Calculated properties

formula  symmetry  system  functional  remark  result
otherwise clean Si(001)-2×1, with its top layer of Ge  -  reaction SbH* → Sb* + H* (decomposition of an adsorbed fragment; the group's H moves to a surface Ge atom that is two bonds from its site) bridging the two atoms of one dimer (Ge and Ge), 2.36 nm² cell  RPBE//r²SCAN+rVV10  not checked against measurements; the path was followed in a higher electronic state  reaction energy 0.20 eV
a Se vacancy with added 2 H near the interface of amorphous Al2O3 on monolayer WSe2  -  1.6 Å into the monolayer WSe2 from interface 1  r²SCAN+rVV10  one site in one model; includes a wider rearrangement of the stack; the same calculation in HSE06 missed its lab check  transition level above valence band of monolayer WSe2 (+2/+1) 0.23 eV; transition level above valence band of monolayer WSe2 (+1/0) 0.80 eV; transition level above valence band of monolayer WSe2 (0/-1) 1.10 eV; transition level above valence band of monolayer WSe2 (0/-2) 1.09 eV; transition level above valence band of monolayer WSe2 (-1/-2) 1.09 eV
cubic Y2O3  Ia-3  N on O's site next to a vacancy of Y, charge -1, spin 1/2, on the Y site with 6 O at a mean 2.28 Å, about C1 symmetry, nucleus: Y with 5 O at 2.21 to 2.34 Å and 1 N at 2.55 Å, 2.55 Å from the atom with the most spin  hybrid DFT (HSE06)  this charge is never the stable one; the isotropic part lacks core polarization  isotropic ⁸⁹Y hyperfine coupling a 5.84 MHz; axial ⁸⁹Y hyperfine coupling b (A∥ = a + 2b) -0.43 MHz
bare InP(110) surface  -  C atom (in CH3O; bonded to 3 H and O) of the adsorbed product of the step MeOH → OMe* + H* (MeOH dissociates at a bond to H), coverage 0.68 per nm²  HSE06 ΔSCF on r²SCAN+rVV10 geometries  not checked against measurements; the product may have lower forms  core-level C 1s binding-energy shift (relative to C bonded to 3 H and O in gaseous MeOH) -2.58 eV
In-Ga-Zn oxide (amorphous, 3:2:1 metal atomic ratio)  -  In atom (bonded to 6 O; 3.47 Å from the defect) at interstitial H (charge -1; as H on metal; nearest metals In at 1.8 Å, In at 2.2 Å, Zn at 2.8 Å, In at 3.2 Å and Ga at 3.4 Å)  DFT (r2SCAN)  such values missed their lab check, which had only other elements; a learned potential made the glass; usually not the lowest form at this charge  quadrupole coupling C_Q of ¹¹⁵In 251 MHz; field-gradient asymmetry η 0.70
wurtzite gallium nitride  -  Li_i–Mn_Ga, in its lowest form at each charge  DD-r²SCAN  not checked against measurements  relaxation volume (charge 0) 8.3 Å³; slope of the formation energy with tensile biaxial strain in the (001) plane (charge 0) -181 meV/%; slope of the formation energy with tensile strain under uniaxial stress along [100] (charge 0, minimum over orientations) -66 meV/%; slope of the formation energy with tensile strain under uniaxial stress along [100] (charge 0, maximum over orientations) -52 meV/%
hydroxylated monoclinic HfO2(-111), with 2.3 terminal OH and 2.3 bridging OH per nm²  -  band of the antisymmetric C-H stretch of CH3 bonded to C (2 modes per cell) at the reacting site after the step O-H* + Ru(EtCp)(dmpd) → O-Ru(EtCp)* + Hdmpd (dmpd = 2,4-dimethylpentadienyl), 1.3 nm² cell  DFT (PBEsol)  the product may have lower forms  mean length of the stretching bonds 1.103 Å
wurtzite aluminum nitride  -  Ru_Al, charge -1, spin 1, about C3v symmetry, nucleus: Al with 4 N at 1.88 to 1.90 Å, 5.41 Å from the atom with the most spin, mean of 3 alike  PBEsol on HSE06 geometries  the ground state is unsure; the isotropic part lacks core polarization  isotropic ²⁷Al hyperfine coupling a 1.52 MHz; axial ²⁷Al hyperfine coupling b (A∥ = a + 2b) 0.15 MHz
MoBr4 adsorbed on the Si-terminated Mo5Si3(110) surface  -  -  optB88-vdW//rev-vdW-DF2  the same calculation in rev-vdW-DF2 missed its lab check on binding energies; some starts fell apart, so it may be short-lived  harmonic free energy of adsorption at 10 Pa (200 °C) -1.67 eV; harmonic free energy of adsorption at 10 Pa (300 °C) -1.38 eV; harmonic free energy of adsorption at 10 Pa (400 °C) -1.10 eV
amorphous In-Ga-Zn oxide (In:Ga:Zn = 2:1:3)  -  Zn atom (bonded to 4 O; to 5 O without the defect; 3.02 Å from the defect) at an O vacancy (charge +2; the missing O was bonded to 2 In and 2 Zn; nearest metals In at 2.3 Å, In at 2.6 Å, Zn at 2.7 Å, Zn at 3.0 Å and Zn at 3.1 Å)  HSE06 on r²SCAN geometries  such values missed their lab check; a learned potential made the glass  quadrupole coupling C_Q of ⁶⁷Zn -16.7 MHz
N2O* → N2* + O* on acac-precovered Ru(0001) (2.5 acac/nm²)  -  1.59 nm² cell, acac: acetylacetonate  optB88-vdW//rev-vdW-DF2  the same calculation in rev-vdW-DF2 missed its lab check on clean surfaces' barriers  activation barrier from the adsorbed reactant 0.08 eV; reverse activation barrier from the separately adsorbed products 2.82 eV; energy of the transition state relative to the gas-phase reactant -1.33 eV
amorphous In-Zn oxide (In:Zn = 1:2)  -  O atom (bonded to 1 In and 3 Zn; 3.43 Å from the defect) at interstitial H (charge -1; as a hydroxyl; nearest metals Zn at 2.4 Å, Zn at 2.4 Å, In at 2.6 Å, In at 2.7 Å and Zn at 2.7 Å)  DFT (r2SCAN)  not checked against measurements; a learned potential made the glass; it may ionize in a larger cell; metals trap two of the electrons, and in HSE06 such forms are almost never as stable as charge +1; includes a lasting rearrangement of the glass; without the cell's charged background, about 0.2 eV higher per unit of positive charge; with the core hole its sign may differ  initial-state O 1s binding-energy shift (relative to its element's mean in the defect-free film) 0.19 eV; initial-state O 1s binding-energy shift (relative to the same atom without the defect) 0.22 eV